Simulation summary

DFT-r2SCAN predicts that Cs2InGaSe4 (space group C2, No. 5) has a mean atomic volume of 36.8 Å³ per atom. DFT-r2SCAN gives HfAu2Zn (space group Fm-3m) a calculated bandgap of 0.00 eV.